First-principles data

Calculations on Ta4Ga2C (Pbam) with r2SCAN yield a ΔE_f of -0.38 eV per atom.

With r2SCAN+rVV10, we obtain for Ca2Ag2USe6 (C2/m) a ΔE_f of -1.22 eV per atom.

Calculations on K2PbF4 (Pbam) with r2SCAN yield a ΔE_f of -2.76 eV per atom.

With r2SCAN, we obtain for Nd2V2O4(SeO3)4·H2O (C2/c) a ΔE_f of -1.90 eV per atom.

With r2SCAN, we obtain for BiNpPuO2 (Cmcm) a ΔE_f of -2.61 eV per atom.

With r2SCAN+rVV10, we obtain for Rb2YbMgBi2 (P-4m2) a ΔE_f of -0.72 eV per atom.

With r2SCAN, we obtain for ZrCuSn (P63/mmc) a ΔE_f of -0.41 eV per atom.

With r2SCAN, we obtain for CdZnS2 (R3m) a ΔE_f of -0.86 eV per atom.

With r2SCAN, we obtain for SrIr2Zn9 (I41/amd) a ΔE_f of -0.30 eV per atom.

With r2SCAN, we obtain for SrIn4Sn (P6/mmm) a ΔE_f of -0.28 eV per atom.

Calculations on Na3Sr2EuSb2As (Amm2) with r2SCAN+rVV10 yield a ΔE_f of -1.02 eV per atom.

Calculations on Sc4CuZnAl2 (R-3m) with r2SCAN yield a ΔE_f of -0.40 eV per atom.

Calculations on NaYb2F7 (Cmm2) with r2SCAN yield a ΔE_f of -3.86 eV per atom.

Calculations on Co2HfNb4Se12 (C2/m) with r2SCAN+rVV10 yield a ΔE_f of -0.85 eV per atom.

Calculations on Sc2Pd4GaSi (Amm2) with r2SCAN yield a ΔE_f of -0.91 eV per atom.

Calculations on HgIn2SnBr4 (C2/m) with r2SCAN+rVV10 yield a ΔE_f of -0.66 eV per atom.

With r2SCAN, we obtain for Nb5Ga13 (Cmmm) a ΔE_f of -0.36 eV per atom.

Calculations on Ba4Te2SeS (P2/m) with r2SCAN+rVV10 yield a ΔE_f of -2.24 eV per atom.

Calculations on Er6NiI10 (P-1) with r2SCAN+rVV10 yield a ΔE_f of -1.39 eV per atom.

With r2SCAN, we obtain for YAu2Sb (I4/mmm) a ΔE_f of -0.66 eV per atom.

Calculations on Ce2SF4 (R-3m) with r2SCAN+U yield a ΔE_f of -4.02 eV per atom.

With r2SCAN, we obtain for MnRh (Cmmm) a ΔE_f of -0.38 eV per atom.

Calculations on RbSr2US5 (Immm) with r2SCAN+rVV10 yield a ΔE_f of -1.96 eV per atom.

Calculations on Ba2Zn4InSi3 (P-4m2) with r2SCAN yield a ΔE_f of -0.33 eV per atom.